Q: What does r2SCAN+rVV10//rev-vdW-DF2 give for the CH$_3$O adlayer on the N-terminated ε-TaN(10$\bar{1}$1) surface (simulation cell of 1.12 nm² in the surface plane) (remark: not checked against measurements)?
A: The average formation energy per adsorbate at a coverage of 8.9 nm⁻², relative to gas-phase CH$_4$, H$_2$O and H$_2$ is -0.58 eV and the average formation energy per adsorbate at a coverage of 10.7 nm⁻², relative to gas-phase CH$_4$, H$_2$O and H$_2$ is -0.27 eV.

Q: What does PBEsol on r2SCAN+rVV10 geometries give for an m-Hf$_{0.5}$Zr$_{0.5}$O$_2$ (010) slab in vacuum (P21/c, 6 cation layers) (alternating Hf and Zr planes, +3% biaxial strain, clean surfaces) (remark: not checked against measurements)?
A: The surface formation energy (mean of both faces, relative to the equally strained crystal) is 1.71 J/m2, the E$_{rel}$ (ref. bulk m-phase, P21/c, at zero strain) is 553.3 meV per cation, the parent-crystal energy at the film's strain, referenced to the bulk monoclinic P21/c phase at zero strain is 51.4 meV per cation and the absolute electrostatic potential energy difference between the vacuum regions on either side of the slab is 0.07 eV.

Task: estimate the HSE result for LaRhGe$_3$ in I4mm, tetragonal (crystal structure from r2SCAN).
Answer: ⟨v$_F$⟩ 7.48 ×10⁵ m/s

Q: What does r²SCAN give for H interstitial in 3:2:1 (In:Ga:Zn) amorphous In-Ga-Zn oxide (charge +1 (hydroxyl), O–Ga bond length 1.99 Å, O–In 2.25 and 2.28 Å, H to next O 1.63 Å) (remark: a learned potential made the glass; this method's wavenumbers just missed their lab check)?
A: The harmonic O-H stretching frequency is 2904 1/cm, the oxygen–hydrogen bond length is 1.008 Å and the Bader charge of H is 0.63 e.

Task: estimate the ωB97M-V//ωB97X-D3(BJ) result for the gas-phase dissociation AlCl(NEtMe)⁻ → AlCl + NEtMe⁻ (remark: not checked against measurements).
Answer: fragmentation energy at 0 K 2.95 eV

Task: estimate the PBEsol ΔSCF on r2SCAN+rVV10 geometries result for hydroxylated monoclinic ZrO2(-111), with 4.5 bridging OH per nm² (remark: its lab check passed, but had no case like this; its calibration, in a metal, may not carry over).
Answer: Zr 3d5/2 binding energy (interior line, about 5 Å deep, referenced to the vacuum level, calibrated to one measured line) 185.78 eV

Task: estimate the LAK + Boltzmann transport with a constant relaxation time result for NiAs-type PtSb (crystal structure from r2SCAN) (remark: the same calculation in r2SCAN missed its lab check on Hall coefficients for a constant mean free path).
Answer: 295 K ordinary Hall coeff. (low field, B along a, − for electrons, + for holes) 0.163 ×10⁻¹⁰ m³/C, low-field ordinary Hall coefficient R$_H$ at 295 K for B ∥ c -1.88 ×10⁻¹⁰ m³/C and orientationally averaged weak-field ordinary Hall coefficient at 295 K -0.517 ×10⁻¹⁰ m³/C

Q: What does r2SCAN+rVV10 give for SiMe3(OH) adsorbed on bare C54-TiSi2(001) (molecular adsorption, coverage 0.64 nm⁻²) (remark: the thin slab distorts; the surface is metastable, as it has a lower form)?
A: The net QTAIM charge of the adsorbate is -0.03 e and the ΔΦ$_{ads}$ is -0.64 eV.

Task: estimate the r²SCAN result for a Zn atom (bonded to 5 O; to 4 O without the defect; 3.52 Å from the defect) at an O vacancy (charge +2; the missing O was bonded to 1 Ga and 3 Zn; nearest metals Zn at 2.1 Å, Zn at 2.1 Å, Ga at 2.1 Å, Zn at 2.3 Å and Ga at 3.1 Å) in InGaZnO$_4$ in the amorphous phase (remark: such values missed their lab check; a learned potential made the glass).
Answer: ⁶⁷Zn NQCC (C_Q) 15.9 MHz and electric field gradient asymmetry parameter 0.19

Task: estimate the ωB97M-V without VV10//ωB97X-D3(BJ) result for gaseous FNO2 (name: nitryl fluoride).
Answer: μ$_{tot}$ 0.25 D

Task: estimate the harmonic transition-state theory on optB88-vdW//rev-vdW-DF2 result for CH$_3$C(C)CH$_2$(ads) → CH$_3$C(C)CH(ads) + H(ads) on Al-terminated γ-TiAl(110) (remark: the same calculation in rev-vdW-DF2 missed its lab check on barriers).
Answer: log₁₀ of the forward rate constant k$_f$ (s⁻¹) at 200 °C 6.7, log₁₀ of the forward rate constant k$_f$ (s⁻¹) at 300 °C 7.7, log₁₀ of the forward rate constant k$_f$ (s⁻¹) at 400 °C 8.5 and log10(k$_{rev}$/s⁻¹) at 300 °C, per site at unit coverages 3.5

Q: What does PBEsol ΔSCF on r2SCAN geometries give for a complex of a N substitutional and a Sb substitutional in diamond cubic Si (charge 0, atom: Si with 1 N at 1.83 Å and 3 Si at 2.34 to 2.44 Å, 1.8 Å from the defect) (remark: such values missed their lab check; one k-point can split like atoms by about 0.3 eV; the frozen core may make Si's shifts 10 to 20% too large)?
A: The Si 2p core-electron binding energy shift (ΔCEBE) relative to the pristine lattice is 0.84 eV.

Task: estimate the ωB97M-V/SMD//B3LYP-D4 result for the aqueous oxidation of the Si-Si bond of SiH(OSiH3)(SiH3)-SiH3 (a cluster model of silicon's native oxide) by peracetic acid (stepwise oxidative pathway, 1 M etchant, 3 added explicit waters) (remark: this method missed its lab check).
Answer: in vacuo electronic energy contribution to the free energy of activation at 25 °C 72.7 kJ mol⁻¹, continuum solvation component of the Gibbs free energy barrier at 25 °C -44.5 kJ mol⁻¹, zero-point vibrational energy (ZPVE) contribution to the Gibbs energy of activation at 25 °C 1.7 kJ mol⁻¹, thermal enthalpy contribution to the Gibbs free energy of activation at 25 °C -1.2 kJ mol⁻¹ and −TΔ‡S (25 °C) 59.0 kJ mol⁻¹

Task: estimate the r2SCAN+rVV10 result for wurtzite GaN with Mg on 16.7% of the cation sites and Si on 16.7% of the cation sites (stress-free, one quasi-random Ga32Mg8Si8N48 cell, lowest unconstrained path found for polarization reversal in 48 formula units).
Answer: V$_{TS}$ per cation 22.75 Å3, c/a ratio at the transition state 1.633 and theoretical energy band gap (at the transition state) 2.17 eV

Task: estimate the r²SCAN result for an O atom (bonded to 3 Ga; 2.61 Å from the defect) at interstitial H (charge -1; as H on metal; nearest metals Ga at 1.6 Å, Ga at 2.0 Å, Ga at 2.7 Å, Ga at 2.8 Å and Ga at 3.2 Å) in Ga$_2$O$_3$ in the amorphous phase (remark: such values missed their lab check; a learned potential made the glass; usually not the lowest form at this charge).
Answer: ¹⁷O C_Q 7.05 MHz and electric field gradient asymmetry parameter 0.39

Task: estimate the HSE06 (partly with r2SCAN force constants) + T-matrix and Boltzmann transport result for a F atom occupying a P lattice site in zinc blende BP in F$\bar{4}$3m, cubic (charge state +1, 1 unpaired electron, off-center F, free-carrier scattering neglected, defect concentration 1×10²⁰ cm⁻³) (remark: the same calculation in r2SCAN missed its lab check on dopants that give free carriers; leaves out scattering by the defect's spin or reorientation; from a small supercell, whose images affect the defect strongly).
Answer: κ$_{ph}$ at 300 K for a 20 nm phonon-boundary scattering length 24.4 W/m·K, κ$_{ph}$ at 300 K for a 100 nm phonon-boundary scattering length 47.6 W/m·K and κ$_{ph}$ at 300 K for a 1000 nm phonon-boundary scattering length 73.8 W/m·K

Task: estimate the r2SCAN on HSE06 geometries result for a native P interstitial in zinc blende InP (charge 0, spin 1/2, about Cs symmetry, nucleus: P with 4 In at 2.53 to 2.56 Å, 4.93 Å from the atom with the most spin, mean of 2 alike) (remark: the isotropic part lacks core polarization).
Answer: isotropic component of the phosphorus-31 hyperfine tensor 70.4 MHz and dipolar ³¹P hyperfine coupling T (A∥ = A$_{iso}$ + 2T) 9.58 MHz

Task: estimate the rev-vdW-DF2 result for adsorbed CCHCHCC on Mo(110) (remark: this method missed its lab check).
Answer: formation energy relative to CH$_4$(g) and H$_2$(g) 3.94 eV

Task: estimate the PBEsol ΔSCF on r2SCAN+rVV10 geometries result for a C atom (in C8H10O2Ru; bonded to 3 H and C; one of 2 alike) of the adsorbed product of the step Ru(dmbd)(CO)3 → Ru(dmbd)(CO)2* + CO* (dmbd = 2,3-dimethylbutadiene) on clean Ta(110) (areal coverage of 0.81 per square nanometer) (remark: its lab check passed, but had no case like this; the product may have lower forms; a charge-transfer final state, so the main line may lie higher).
Answer: E$_B$(C 1s) (E$_F$ = 0, calibrated to one experimental line) 285.05 eV

Q: What does DFT-LDA give for polar orthorhombic (Pca21) Hf$_{0.5}$Zr$_{0.5}$O$_2$ (fully relaxed, one Hf$_{16}$Zr$_{16}$O$_{64}$ special quasirandom structure (SQS), single-domain, x_1 along the long axis and x_3 along P, with P referenced to fluorite) (remark: not checked against measurements)?
A: The e$_{33}$ is -1.61 C/m2, the e$_{31}$ is -1.24 C/m2, the e$_{32}$ is -1.52 C/m2, the e$_{15}$ is -0.17 C/m2 and the e$_{24}$ is 0.74 C/m2.

Task: estimate the r²SCAN result for an Y atom occupying a Ti lattice site in cubic SrTiO$_3$ in Pm$\bar{3}$m, cubic.
Answer: Bader charge of the Y atom in charge state -1 2.16 e

Task: estimate the optB88-vdW//rev-vdW-DF2 result for CH$_3$NH$_2$* → CH$_3$* + NH$_2$* on Ir(111) (remark: the same calculation in rev-vdW-DF2 missed its lab check; a stray imaginary mode, so a lower structure may lie near).
Answer: forward barrier E$_a$,fwd, referenced to the adsorbed reactant 2.53 eV and transition-state energy relative to the gas-phase reactant 1.01 eV

Q: What does r²SCAN give for a Ga atom (bonded to 4 O; 3.06 Å from the defect) (the higher in shift of 2 such) at interstitial H (charge +1; as a hydroxyl; nearest metals Zn at 2.3 Å, Ga at 2.4 Å, Zn at 2.6 Å, Zn at 2.8 Å and Ga at 3.1 Å) in amorphous Ga-Zn oxide (Ga:Zn = 2:1) (remark: not checked against measurements; a learned potential made the glass; without the cell's charged background, about 0.2 eV higher per unit of positive charge; with the core hole its sign may differ)?
A: The initial-state gallium 1s core-electron binding energy minus its mean value in the film without defects is 0.15 eV and the ΔE$_B$(Ga 1s, initial state) with respect to the same site in the defect-free cell is 0.10 eV.

Q: What does HSE give for two adjacent Se vacancies across the layer in suspended single-layer 1T-ZrSe$_2$ (remark: depends on the cell's size; the same atoms are lower as another defect; not checked against measurements)?
A: The binding energy (neutral defects, positive = bound) is -0.63 eV.